{"compound": "amorphous Hf62Y20Mg18 oxynitride with 30% N", "method": "r2SCAN", "remark": "a learned potential made the glass", "low-frequency dielectric constant": 20.5}
{"compound": "amorphous Si70Ba30 oxide", "method": "r2SCAN", "remark": "a learned potential made the glass", "low-frequency dielectric constant": 7.48}
{"compound": "melt-quenched amorphous silicon aluminum barium oxynitride (Al/(Si+Al+Ba) = 0.17, Ba/(Si+Al+Ba) = 0.17, N/(N+O) = 0.32)", "method": "r2SCAN", "remark": "a learned potential made the glass", "low-frequency dielectric constant": 8.71}
{"compound": "melt-quenched amorphous Zn0.44In0.3Ga0.26Ox", "method": "r2SCAN", "remark": "a learned potential made the glass", "low-frequency dielectric constant": 13.9}
{"compound": "melt-quenched amorphous Si0.32Te0.68", "method": "r2SCAN", "remark": "a learned potential made the glass", "low-frequency dielectric constant": 10.9}
{"compound": "melt-quenched amorphous B0.67Si0.33O1.67", "method": "r2SCAN", "remark": "a learned potential made the glass", "low-frequency dielectric constant": 3.38}
{"compound": "melt-quenched amorphous Sn0.48Al0.23Si0.2Zn0.09O1.79", "method": "r2SCAN", "remark": "a learned potential made the glass", "low-frequency dielectric constant": 11.2}
{"compound": "melt-quenched amorphous Hf0.37La0.31Al0.25Ta0.07O1.75", "method": "r2SCAN", "remark": "a learned potential made the glass", "low-frequency dielectric constant": 17.8}
{"compound": "amorphous La64Sr36 oxide", "method": "r2SCAN", "remark": "a learned potential made the glass", "low-frequency dielectric constant": 19.8}
{"compound": "amorphous Ta88Al7Nb5 oxide", "method": "r2SCAN", "remark": "a learned potential made the glass", "low-frequency dielectric constant": 17.1}
{"compound": "melt-quenched amorphous Nb0.11Zr0.1Te0.79O2.06", "method": "r2SCAN", "remark": "a learned potential made the glass", "low-frequency dielectric constant": 24.3}
{"compound": "melt-quenched amorphous Ge0.26Te0.11Se0.45S0.18", "method": "r2SCAN", "remark": "a learned potential made the glass", "low-frequency dielectric constant": 8.03}
{"compound": "melt-quenched amorphous aluminum silicon hafnium oxynitride (Si/(Al+Si+Hf) = 0.34, Hf/(Al+Si+Hf) = 0.29, N/(N+O) = 0.46)", "method": "r2SCAN", "remark": "a learned potential made the glass", "low-frequency dielectric constant": 12.6}
{"compound": "melt-quenched amorphous Ti0.78Nb0.13Ta0.09O2.11", "method": "r2SCAN", "remark": "a learned potential made the glass", "low-frequency dielectric constant": 31.3}
{"compound": "amorphous Hf86Ti9Al5 oxide", "method": "r2SCAN", "remark": "a learned potential made the glass", "low-frequency dielectric constant": 20.2}
{"compound": "melt-quenched amorphous silicon yttrium boron oxynitride (Y/(Si+Y+B) = 0.28, B/(Si+Y+B) = 0.14, N/(N+O) = 0.48)", "method": "r2SCAN", "remark": "a learned potential made the glass", "low-frequency dielectric constant": 10.2}
{"compound": "melt-quenched amorphous Si0.51Mg0.23Al0.21Ti0.05O1.66", "method": "r2SCAN", "remark": "a learned potential made the glass", "low-frequency dielectric constant": 6.60}
{"compound": "melt-quenched amorphous Al0.55Hf0.26La0.19O1.63", "method": "r2SCAN", "remark": "a learned potential made the glass", "low-frequency dielectric constant": 14.7}
{"compound": "amorphous Si19As15Se66", "method": "r2SCAN", "remark": "a learned potential made the glass", "low-frequency dielectric constant": 8.11}
{"compound": "amorphous Ge47As16Se37", "method": "r2SCAN", "remark": "a learned potential made the glass", "low-frequency dielectric constant": 18.6}
{"compound": "melt-quenched amorphous Ta0.75Ti0.15Ba0.1O2.27", "method": "r2SCAN", "remark": "a learned potential made the glass", "low-frequency dielectric constant": 20.3}
{"compound": "amorphous Sb45Se55", "method": "r2SCAN", "remark": "a learned potential made the glass", "low-frequency dielectric constant": 25.5}
{"compound": "melt-quenched amorphous In0.39Sn0.26Zn0.26Al0.09O1.5", "method": "r2SCAN", "remark": "a learned potential made the glass", "low-frequency dielectric constant": 15.3}
{"compound": "melt-quenched amorphous aluminum silicon oxynitride (Si/(Al+Si) = 0.46, N/(N+O) = 0.19)", "method": "r2SCAN", "remark": "a learned potential made the glass", "low-frequency dielectric constant": 7.26}